amorphous oxide with a metal composition of In:Ga:Zn = 3:1:2, 10 non-hydroxyl O atoms (those within 4 Å of the defect) at interstitial H (charge -1; as a hydroxyl; nearest metals Zn at 2.4 Å, Zn at 2.5 Å, Ga at 2.9 Å, Ga at 3.2 Å and In at 3.3 Å) by r2SCAN (remark: not checked against measurements; a learned potential made the glass; it may ionize in a larger cell; metals trap two of the electrons, and in HSE06 such forms are almost never as stable as charge +1; includes a lasting rearrangement of the glass; without the cell's charged background, about 0.2 eV higher per unit of positive charge) → initial-state contribution to the mean oxygen 1s binding-energy shift from the same atoms in the absence of the defect -0.21 eV
amorphous HfO2 on amorphous InGa3Zn2O8, model's 3 O atoms bonded to two Hf and one Ga in the amorphous HfO2 in a stack by PBEsol on HSE06 geometries (remark: atoms' shifts narrowly missed their lab check; one small model of the interface) → mean initial-state ΔBE(O 1s) relative to the a-HfO2 interior average 0.47 eV, lowest value of the initial-state O 1s core-level shift (CLS) with the mean line inside the a-HfO2 layer taken as zero 0.30 eV, highest initial-state O 1s binding energy shift with respect to the average inside the a-HfO2 0.65 eV
amorphous oxide with a metal composition of In:Ga:Zn = 1:1:2, 15 O atoms (those within 4 Å of the defect) at an O vacancy holding one H (charge -1; as H on metal; the missing O was bonded to 1 In, 1 Ga and 2 Zn; nearest metals In at 1.7 Å, Zn at 2.1 Å, Zn at 2.2 Å, Ga at 2.6 Å and Ga at 3.5 Å) by r2SCAN (remark: not checked against measurements; a learned potential made the glass; metals trap two of the electrons, and in HSE06 such forms are almost never as stable as charge +1; without the cell's charged background, about 0.2 eV higher per unit of positive charge) → initial-state contribution to the mean oxygen 1s binding-energy shift from the same atoms in the absence of the defect -0.13 eV
amorphous oxide with a metal composition of In:Ga:Zn = 2:3:1, 18 non-hydroxyl O atoms (those within 4 Å of the defect) at an O vacancy holding two H (charge +2; as one H on metal and a hydroxyl; the missing O was bonded to 1 In, 2 Ga and 1 Zn; nearest metals Ga at 1.8 Å, Ga at 2.3 Å, In at 2.4 Å, Zn at 2.8 Å and Ga at 3.4 Å) by r2SCAN (remark: not checked against measurements; a learned potential made the glass; without the cell's charged background, about 0.2 eV higher per unit of positive charge) → initial-state contribution to the mean oxygen 1s binding-energy shift from the same atoms in the absence of the defect 0.23 eV
a-Ga-Zn-O (cation ratio Ga:Zn = 2:1), 14 O atoms (those within 4 Å of the defect) at an O vacancy (charge 0; the missing O was bonded to 3 Ga; nearest metals Ga at 1.6 Å, Ga at 1.7 Å, Zn at 3.4 Å, Zn at 3.4 Å and Ga at 3.5 Å) by r2SCAN (remark: not checked against measurements; a learned potential made the glass; includes a lasting rearrangement of the glass) → initial-state contribution to the mean oxygen 1s binding-energy shift from the same atoms in the absence of the defect 0.12 eV
amorphous oxide with a metal composition of In:Ga:Zn = 5:1:3, 12 O atoms (those within 4 Å of the defect) at an O vacancy (charge +2; the missing O was bonded to 2 In and 1 Ga; nearest metals In at 1.4 Å, In at 2.5 Å, Zn at 2.9 Å, Ga at 3.0 Å and Zn at 3.3 Å) by r2SCAN (remark: not checked against measurements; a learned potential made the glass; includes a lasting rearrangement of the glass; without the cell's charged background, about 0.2 eV higher per unit of positive charge) → initial-state contribution to the mean oxygen 1s binding-energy shift from the same atoms in the absence of the defect -0.06 eV
amorphous oxide with a metal composition of In:Ga:Zn = 3:1:1, 18 non-hydroxyl O atoms (those within 4 Å of the defect) at an O vacancy holding two H (charge +2; as one H on metal and a hydroxyl; the missing O was bonded to 2 In and 1 Ga; nearest metals Ga at 1.7 Å, In at 2.3 Å, In at 2.9 Å, In at 3.3 Å and Zn at 3.4 Å) by r2SCAN (remark: not checked against measurements; a learned potential made the glass; includes a lasting rearrangement of the glass; without the cell's charged background, about 0.2 eV higher per unit of positive charge) → initial-state contribution to the mean oxygen 1s binding-energy shift from the same atoms in the absence of the defect 0.25 eV
amorphous InGaZnO4, 20 O atoms (those within 4 Å of the defect) at an O vacancy with one H 2.7 Å away (charge -1; as H on metal; the missing O was bonded to 1 In and 3 Zn; the metals nearest to the vacant site are In at 1.4 Å, Zn at 2.2 Å, Zn at 2.4 Å, Zn at 3.0 Å and In at 3.2 Å) by r2SCAN (remark: not checked against measurements; a learned potential made the glass; metals trap two of the electrons, and in HSE06 such forms are almost never as stable as charge +1; includes a lasting rearrangement of the glass; without the cell's charged background, about 0.2 eV higher per unit of positive charge) → initial-state contribution to the mean oxygen 1s binding-energy shift from the same atoms in the absence of the defect -0.10 eV
a-Ga-Zn-O (cation ratio Ga:Zn = 1:2), 8 O atoms (those within 4 Å of the defect) at interstitial H (charge -1; as H on metal; nearest metals Zn at 1.7 Å, Zn at 1.8 Å, Zn at 2.7 Å, Zn at 3.0 Å and Zn at 3.3 Å) by r2SCAN (remark: not checked against measurements; a learned potential made the glass; usually not the lowest form at this charge; includes a lasting rearrangement of the glass; without the cell's charged background, about 0.2 eV higher per unit of positive charge) → initial-state contribution to the mean oxygen 1s binding-energy shift from the same atoms in the absence of the defect -0.01 eV
a-In-Zn-O (cation ratio In:Zn = 5:1), 13 O atoms (those within 4 Å of the defect) at an O vacancy (charge +2; the missing O was bonded to 3 In and 1 Zn; nearest metals Zn at 2.1 Å, In at 2.4 Å, In at 2.5 Å, In at 2.6 Å and In at 3.1 Å) by r2SCAN (remark: not checked against measurements; a learned potential made the glass; without the cell's charged background, about 0.2 eV higher per unit of positive charge) → initial-state contribution to the mean oxygen 1s binding-energy shift from the same atoms in the absence of the defect 0.14 eV
a-In-Ga-O (cation ratio In:Ga = 1:5), 13 non-hydroxyl O atoms (those within 4 Å of the defect) at interstitial H (charge +1; as a hydroxyl; nearest metals Ga at 2.5 Å, Ga at 2.6 Å, In at 2.8 Å, Ga at 2.8 Å and Ga at 2.8 Å) by r2SCAN (remark: not checked against measurements; a learned potential made the glass; includes a lasting rearrangement of the glass; without the cell's charged background, about 0.2 eV higher per unit of positive charge) → initial-state contribution to the mean oxygen 1s binding-energy shift from the same atoms in the absence of the defect -0.05 eV
amorphous Ga2O3, 16 O atoms (those within 4 Å of the defect) at an O vacancy holding one H (charge -1; as H on metal; the missing O was bonded to 3 Ga; nearest metals Ga at 1.4 Å, Ga at 1.7 Å, Ga at 2.1 Å, Ga at 3.1 Å and Ga at 3.5 Å) by r2SCAN (remark: not checked against measurements; a learned potential made the glass; metals trap two of the electrons; without the cell's charged background, about 0.2 eV higher per unit of positive charge) → initial-state contribution to the mean oxygen 1s binding-energy shift from the same atoms in the absence of the defect -0.20 eV
amorphous In-Zn oxide (In:Zn = 1:3), 17 O atoms (those within 4 Å of the defect) at an O vacancy with one H 2.5 Å away (charge -1; as H on metal; the missing O was bonded to 1 In and 3 Zn; the metals nearest to the vacant site are Zn at 1.5 Å, Zn at 1.7 Å, In at 2.1 Å, Zn at 2.1 Å and Zn at 3.1 Å) by r2SCAN (remark: not checked against measurements; a learned potential made the glass; it may ionize in a larger cell; metals trap two of the electrons, and in HSE06 such forms are almost never as stable as charge +1; without the cell's charged background, about 0.2 eV higher per unit of positive charge) → initial-state contribution to the mean oxygen 1s binding-energy shift from the same atoms in the absence of the defect 0.01 eV
amorphous oxide with a metal composition of In:Ga:Zn = 4:1:1, 11 O atoms (those within 4 Å of the defect) at an O vacancy (charge 0; the missing O was bonded to 3 In; nearest metals In at 1.7 Å, In at 2.1 Å, In at 2.5 Å, In at 3.1 Å and In at 3.1 Å) by r2SCAN (remark: not checked against measurements; a learned potential made the glass; it may ionize in a larger cell) → initial-state contribution to the mean oxygen 1s binding-energy shift from the same atoms in the absence of the defect 0.12 eV
a-In-Ga-O (cation ratio In:Ga = 3:1), 17 O atoms (those within 4 Å of the defect) at an O vacancy holding two H (charge 0; as two H on metals; the missing O was bonded to 3 In and 1 Ga; nearest metals Ga at 2.1 Å, In at 2.2 Å, In at 2.2 Å, In at 2.3 Å and In at 3.6 Å) by r2SCAN (remark: not checked against measurements; a learned potential made the glass) → initial-state contribution to the mean oxygen 1s binding-energy shift from the same atoms in the absence of the defect 0.01 eV
amorphous oxide with a metal composition of In:Ga:Zn = 5:1:6, 10 O atoms (those within 4 Å of the defect) at an O vacancy (charge +2; the missing O was bonded to 2 In and 1 Ga; nearest metals Ga at 1.8 Å, In at 2.4 Å, In at 2.6 Å, Zn at 3.2 Å and In at 3.5 Å) by r2SCAN (remark: not checked against measurements; a learned potential made the glass; without the cell's charged background, about 0.2 eV higher per unit of positive charge) → initial-state contribution to the mean oxygen 1s binding-energy shift from the same atoms in the absence of the defect 0.14 eV
a-In-Zn-O (cation ratio In:Zn = 2:1), 11 non-hydroxyl O atoms (those within 4 Å of the defect) at interstitial H (charge +1; as a hydroxyl; nearest metals In at 2.6 Å, In at 2.7 Å, In at 3.0 Å, In at 3.1 Å and In at 3.1 Å) by r2SCAN (remark: not checked against measurements; a learned potential made the glass; includes a lasting rearrangement of the glass; without the cell's charged background, about 0.2 eV higher per unit of positive charge) → initial-state contribution to the mean oxygen 1s binding-energy shift from the same atoms in the absence of the defect -0.01 eV
amorphous oxide with a metal composition of In:Ga:Zn = 1:3:2, 11 non-hydroxyl O atoms (those within 4 Å of the defect) at interstitial H (charge +1; as a hydroxyl; nearest metals Zn at 2.4 Å, In at 2.5 Å, Zn at 2.6 Å, Ga at 2.8 Å and Zn at 3.5 Å) by r2SCAN (remark: not checked against measurements; a learned potential made the glass; without the cell's charged background, about 0.2 eV higher per unit of positive charge) → initial-state contribution to the mean oxygen 1s binding-energy shift from the same atoms in the absence of the defect 0.15 eV
a-Ga-Zn-O (cation ratio Ga:Zn = 5:1), 14 O atoms (those within 4 Å of the defect) at an O vacancy (charge 0; the missing O was bonded to 3 Ga; nearest metals Ga at 1.6 Å, Ga at 1.7 Å, Ga at 2.3 Å, Ga at 3.2 Å and Ga at 3.3 Å) by r2SCAN (remark: not checked against measurements; a learned potential made the glass; includes a lasting rearrangement of the glass) → initial-state contribution to the mean oxygen 1s binding-energy shift from the same atoms in the absence of the defect -0.08 eV
a-Ga-Zn-O (cation ratio Ga:Zn = 1:5), 9 O atoms (those within 4 Å of the defect) at an O vacancy (charge 0; the missing O was bonded to 1 Ga and 2 Zn; nearest metals Zn at 1.6 Å, Zn at 1.6 Å, Ga at 1.6 Å, Zn at 3.2 Å and Zn at 3.4 Å) by r2SCAN (remark: not checked against measurements; a learned potential made the glass) → initial-state contribution to the mean oxygen 1s binding-energy shift from the same atoms in the absence of the defect 0.05 eV
amorphous oxide with a metal composition of In:Ga:Zn = 3:2:1, 14 O atoms (those within 4 Å of the defect) at an O vacancy holding one H (charge +1; as H on metal; the missing O was bonded to 1 In, 1 Ga and 1 Zn; nearest metals Ga at 1.8 Å, In at 2.1 Å, Zn at 2.3 Å, Ga at 3.1 Å and In at 3.7 Å) by r2SCAN (remark: not checked against measurements; a learned potential made the glass; without the cell's charged background, about 0.2 eV higher per unit of positive charge) → initial-state contribution to the mean oxygen 1s binding-energy shift from the same atoms in the absence of the defect 0.17 eV
amorphous In2O3, 18 O atoms (those within 4 Å of the defect) at an O vacancy holding two H (charge 0; as two H on metals; the missing O was bonded to 4 In; nearest metals In at 2.1 Å, In at 2.2 Å, In at 2.4 Å, In at 2.9 Å and In at 3.9 Å) by r2SCAN (remark: not checked against measurements; a learned potential made the glass) → initial-state contribution to the mean oxygen 1s binding-energy shift from the same atoms in the absence of the defect -0.08 eV
a-In-Zn-O (cation ratio In:Zn = 1:2), 14 O atoms (those within 4 Å of the defect) at an O vacancy holding one H (charge +1; as H on metal; the missing O was bonded to 5 Zn; nearest metals Zn at 1.9 Å, Zn at 2.0 Å, Zn at 2.1 Å, Zn at 2.4 Å and Zn at 2.5 Å) by r2SCAN (remark: not checked against measurements; a learned potential made the glass; without the cell's charged background, about 0.2 eV higher per unit of positive charge) → initial-state contribution to the mean oxygen 1s binding-energy shift from the same atoms in the absence of the defect -0.03 eV
a-Ga-Zn-O (cation ratio Ga:Zn = 1:1), 16 O atoms (those within 4 Å of the defect) at an O vacancy with one H 2.2 Å away (charge -1; as H on metal; the missing O was bonded to 1 Ga and 3 Zn; the metals nearest to the vacant site are Ga at 1.5 Å, Zn at 1.7 Å, Zn at 1.8 Å, Zn at 2.0 Å and Ga at 3.3 Å) by r2SCAN (remark: not checked against measurements; a learned potential made the glass; metals trap two of the electrons; without the cell's charged background, about 0.2 eV higher per unit of positive charge) → initial-state contribution to the mean oxygen 1s binding-energy shift from the same atoms in the absence of the defect -0.01 eV